Simulation summary

crystal, symmetry, functional, result
NaTl2TiBr6, P-1, r²SCAN+U+rVV10, conduction-band density-of-states effective mass 2.6 mₑ; effective density of states in the conduction band at room temperature 1.1e+20 per cm³; splitting between the lowest CB and the next like-spin CB 0.01 eV; energy of the opposite-spin conduction band minimum above the CBM 0.64 eV; valence-band hole effective mass 3.5 mₑ; effective hole mass for density of states calculations 3.7 mₑ
CsAgSnF₆, P312, DFT (r2SCAN), conduction-band density-of-states effective mass 0.67 mₑ; effective density of states in the conduction band at room temperature 1.4e+19 per cm³; E_CB2 − E_CB1 3.36 eV; effective hole mass for density of states calculations 43 mₑ; effective valence band density of states (300 K) 7e+21 per cm³; E(VB) − E(VB−1) 0.00 eV
KAcTiS₄, P2₁/m, r²SCAN+rVV10, conduction-band density-of-states effective mass 3.9 mₑ; effective density of states in the conduction band at room temperature 1.9e+20 per cm³; E_CB2 − E_CB1 0.13 eV; valence-band hole effective mass 1.3 mₑ; effective hole mass for density of states calculations 2.9 mₑ; effective valence band density of states (300 K) 1.2e+20 per cm³
BaCa₂Ge₃O₉, P1̄, DFT (r2SCAN), conduction-band density-of-states effective mass 0.45 mₑ; effective density of states in the conduction band at room temperature 7.5e+18 per cm³; E_CB2 − E_CB1 1.33 eV; valence-band hole effective mass 9.9 mₑ; effective hole mass for density of states calculations 11 mₑ; effective valence band density of states (300 K) 9.4e+20 per cm³